First-principles data

B2 Br4 Cd1 Dy3 F1 H8 O2 (Pm) was studied in r2SCAN+rVV10 (remark: or more), where its hole effective mass in the heaviest direction equals 50 m_e. Within r2SCAN, As1 O5 Sb1 (P2_12_12_1) (remark: or more) is found to have a hole effective mass in the heaviest direction of 50 m_e. Within r2SCAN, As4 Ga2 Si1 Zn1 (I-42m) is found to have a hole effective mass in the heaviest direction of 0.39 m_e, a splitting between the top two valence bands at the VBM of 0.07 eV, a closest approach in energy of the top valence band to the next lower band around the VBM of 0.00 eV and an energy separation between the VBM and the opposite-spin valence band edge of 0.00 eV. Within r2SCAN, BiInO3 (Pna21) is found to have a hole effective mass in the heaviest direction of 4.06 m_e, a splitting between the top two valence bands at the VBM of 0.00 eV, a closest approach in energy of the top valence band to the next lower band around the VBM of 0.00 eV and an energy separation between the VBM and the opposite-spin valence band edge of 0.00 eV. Al1 Ga1 Li1 N1 O2 (Cmc2_1) was studied in a calculation of effective masses (r2SCAN on HSE06's structure, without spin-orbit coupling) (remark: or more), where its hole effective mass in the heaviest direction equals 50 m_e. Within r2SCAN+rVV10, Li1 O6 Sb1 Sn1 Zn1 (R3) is found to have a hole effective mass in the heaviest direction of 4.07 m_e and a splitting between the top two valence bands at the VBM of 0.19 eV. Within r2SCAN, LiZnGa3As4 (P-42m) is found to have a hole effective mass in the heaviest direction of 0.34 m_e, a splitting between the top two valence bands at the VBM of 0.06 eV, a closest approach in energy of the top valence band to the next lower band around the VBM of 0.00 eV and an energy separation between the VBM and the opposite-spin valence band edge of 0.00 eV. Within r2SCAN, Al2 O6 Sr3 (I4/mmm) (remark: or more) is found to have a hole effective mass in the heaviest direction of 50 m_e. Within r2SCAN+rVV10, BiGaF8 (C2/m) (remark: or more) is found to have a hole effective mass in the heaviest direction of 50 m_e. Within r2SCAN+rVV10, Ga2S3 (P63cm) (remark: or more) is found to have a hole effective mass in the heaviest direction of 50 m_e. Within r2SCAN+rVV10, B3 Ga2 O9 Tl1 (P-62c) (remark: or more) is found to have a hole effective mass in the heaviest direction of 50 m_e. Ag1 Na1 O4 Sc2 (P-3m1) was studied in r2SCAN+rVV10 (remark: or more), where its hole effective mass in the heaviest direction equals 50 m_e. Within r2SCAN, IrSiS (P21/c) is found to have a hole effective mass in the heaviest direction of 1.09 m_e, a splitting between the top two valence bands at the VBM of 0.00 eV, a closest approach in energy of the top valence band to the next lower band around the VBM of 0.00 eV and an energy separation between the VBM and the opposite-spin valence band edge of 0.00 eV. Ag1 Cu1 Mg1 Si1 Te4 (Pc) was studied in r2SCAN+rVV10, where its hole effective mass in the heaviest direction equals 1.37 m_e, its splitting between the top two valence bands at the VBM equals 0.05 eV, its closest approach in energy of the top valence band to the next lower band around the VBM equals 0.01 eV and its energy separation between the VBM and the opposite-spin valence band edge equals 0.00 eV. ordered Mg0.5Cd0.5Te (Pna2_1) was studied in r2SCAN+rVV10, where its hole effective mass in the heaviest direction equals 1.40 m_e, its splitting between the top two valence bands at the VBM equals 0.00 eV, its closest approach in energy of the top valence band to the next lower band around the VBM equals 0.00 eV and its energy separation between the VBM and the opposite-spin valence band edge equals 0.00 eV. Ag2Al6AsP3S4 (Pm) was studied in r2SCAN, where its hole effective mass in the heaviest direction equals 4.61 m_e, its splitting between the top two valence bands at the VBM equals 0.21 eV, its closest approach in energy of the top valence band to the next lower band around the VBM equals 0.04 eV and its energy separation between the VBM and the opposite-spin valence band edge equals 0.00 eV.